DFT results

LiHgMoO4 in P-1
functional: r2SCAN
crystal density: 5.70 g/cm³
energy relative to competing phases: 18 meV atom⁻¹

rubidium lanthanum sulfide RbLaS2 in R-3m, #166
functional: an optimally tuned hybrid (PBE-based, with a spin-orbit correction)
calculated direct–fundamental bandgap difference (optimally tuned hybrid functional): 0.27 eV

matlockite-type BrFSr
functional: HSEsol
magnetic moment per atom: 0.0 μ_B/atom

magnesium cobalt nickel boride Mg3Co5Ni4B6 in P2, #3
functional: r2SCAN
crystal density: 6.34 g/cm³
energy relative to competing phases: 4 meV atom⁻¹
crystal binding energy relative to isolated atoms: 4.99 eV atom⁻¹
density of states at the Fermi level: 0.55 per eV per atom

CsCl-type TlF in Pm-3m
functional: HSE06
calculated band gap: 2.1 eV

CoVF9 in P1
functional: r²SCAN+U
volume: 13 Å3/atom

lutetium aluminum tungsten oxide LuAlWO6 in P312, #149
functional: HSE06
magnetic moment per atom: 0.0 μ_B/atom

C2La2Te in C2/m, #12
functional: r2SCAN
volume: 24 Å3/atom